1. silicon carbide (SiC) in F-43m, Ga replacing Si at a full screw dislocation, Burgers vector 1/2⟨110⟩, line along ⟨110⟩, core structure: glide set, reconstructed with a double period, one defect per 12.3 Å of line: r2SCAN meta-GGA d<sub>NN</sub>(Ga) at the dislocation core, q = -1 2.00 Å, Loewdin partial charge of the gallium atom at the dislocation core, for overall defect charge -1 0.52 e, distance of the lowest-energy site from the dislocation core centre, charge state -1 2.1 Å, percentage excess in Voronoi volume, in the pristine core, at its preferred site in charge state -1 9.0 %
2. aluminum nitride (AlN) in P6<sub>3</sub>mc, Ga_Al at a perfect a-type screw dislocation in the basal plane, Burgers vector 1/3⟨11-20⟩, line along ⟨11-20⟩, core structure: shuffle set, in the middle of a six-membered ring, one defect per 12.4 Å of line: r2SCAN meta-GGA d<sub>NN</sub>(Ga) at the dislocation core, q = 0 1.97 Å, Loewdin partial charge of the gallium atom at the dislocation core, for overall defect charge 0 0.86 e, distance of the lowest-energy site from the dislocation core centre, charge state 0 1.3 Å, percentage excess in Voronoi volume, in the pristine core, at its preferred site in charge state 0 3.4 %
3. Nb in Im-3m, Ga on Nb's site at the 1/2⟨111⟩ edge dislocation, Burgers vector 1/2⟨111⟩, line along ⟨112⟩, glide plane (110), one defect per 8.0 Å of line: DFT (PBEsol) distance between Ga and its closest neighboring atom at the core 2.59 Å, Löwdin Q(Ga), core site -0.78 e, distance of the lowest-energy site from the dislocation core centre 0.8 Å, excess Voronoi volume of its most stable site in the clean dislocation core -3.1 %
4. aluminum antimonide (AlSb) in F-43m, substitutional Ga on the Al site at the Al-core 30° Shockley partial, Burgers vector 1/6⟨112⟩, line along ⟨110⟩, glide plane (111), core structure: glide set, with its core atoms paired along the line, one defect per 17.5 Å of line: r2SCAN meta-GGA d<sub>NN</sub>(Ga), bulk, q = 0 2.67 Å, Löwdin atomic charge on Ga in the bulk (q = 0) -0.16 e, relaxation volume Ω<sub>rel</sub> in the bulk for charge state 0 -1.2 Å³